With r²SCAN+rVV10 with HSE06 band edges, we obtain for the Pnna BiTaO4(010)/Fd-3m ZnAl2O4(111) heterojunction a VBO (BiTaO4 − ZnAl2O4) of 0.343 eV and a CBO (BiTaO4 − ZnAl2O4) of -1.48 eV.
Calculations on the Fm-3m LiBr(100)/Pa-3 SrN2O6(100) heterojunction with r²SCAN+rVV10 with HSE06 band edges yield a VBO (LiBr − SrN2O6) of 2.18 eV and a CBO (LiBr − SrN2O6) of 2.54 eV.
With r²SCAN+rVV10 with HSE06 band edges, we obtain for the Fm-3m NaI(100)/Fm-3m CaTe(100) heterojunction a VBO (NaI − CaTe) of -1.92 eV and a CBO (NaI − CaTe) of 0.527 eV.
Calculations on P63mc CdSe(0001)A on R-3m Bi2Te2Se(0001) with r²SCAN+rVV10 with HSE06 band edges yield a VBO (CdSe − Bi2Te2Se) of 0.117 eV and a CBO (CdSe − Bi2Te2Se) of 1.28 eV.
With r²SCAN+rVV10 with HSE06 band edges, we obtain for the P6_3mc PbI2(0001) [4H polytype]/P-3m1 BaMg2Sb2(0001) heterojunction a VBO (PbI2 − BaMg2Sb2) of -2.52 eV and a CBO (PbI2 − BaMg2Sb2) of -1.49 eV.
With r²SCAN+rVV10 with HSE06 band edges, we obtain for the P4/nmm BaHfN2(001)/R3m GeTe(11-20) heterojunction a VBO (BaHfN2 − GeTe) of 0.170 eV and a CBO (BaHfN2 − GeTe) of 1.61 eV.
Calculations on F-43m GaAs(110) on I4/mmm Sm2O2Te(103) with r²SCAN+rVV10 with HSE06 band edges (remark: 4f levels left out) yield a VBO (GaAs − Sm2O2Te) of 0.334 eV and a CBO (GaAs − Sm2O2Te) of -0.385 eV.
With r²SCAN+rVV10 with HSE06 band edges, we obtain for the Fm-3m Ar(100)/I4/mmm XeF2(101) heterojunction a VBO (Ar − XeF2) of -2.50 eV and a CBO (Ar − XeF2) of 4.03 eV.
With r²SCAN+rVV10 with HSE06 band edges, we obtain for P-3m1 MgBr2(0001) on R-3c NaNO3(0001) a VBO (MgBr2 − NaNO3) of 0.364 eV and a CBO (MgBr2 − NaNO3) of 0.693 eV.
Calculations on the Imma MgB7(001)/F-43m ZnS(110) heterojunction with r²SCAN+rVV10 with HSE06 band edges yield a VBO (MgB7 − ZnS) of 1.11 eV and a CBO (MgB7 − ZnS) of -0.139 eV.
Calculations on the Fm-3m LiBr(110)/Fm-3m Mg2Sn(110) heterojunction with r²SCAN+rVV10 with HSE06 band edges yield a VBO (LiBr − Mg2Sn) of -4.42 eV and a CBO (LiBr − Mg2Sn) of 1.67 eV.
With r²SCAN+rVV10 with HSE06 band edges, we obtain for the I4_1/a CaWO4(001)/Pnna GeAsSe(001) heterojunction a VBO (CaWO4 − GeAsSe) of -2.27 eV and a CBO (CaWO4 − GeAsSe) of 1.04 eV.